DFT results

baddeleyite-type hafnium(IV) oxide, Mg atom occupying a Hf lattice site adjacent to a Nb atom occupying a Hf lattice site, lowest-energy configuration for each charge state
functional: DFT-r2SCAN
remark: the supercell may bias an open shell's anisotropy; not checked against measurements
strain derivative of the defect formation energy, dE_f/dε, for biaxial tension in the (001) plane, q = -2, EF at the VBM: -14 meV/%
dE_f/dε (uniaxial stress ∥ [100], tensile ε > 0, q = -2, EF = E_VBM): -80 meV/%